First-principles data

[MACE-MPA-0 (machine-learned potential)] Ge2SnSiO8 [P1] (remark: doubtful: the cell and its end members may not have kept one structure): ΔE_mix vs. C2 GeSiO4 and C2 GeSnO4 = -2.227 meV/atom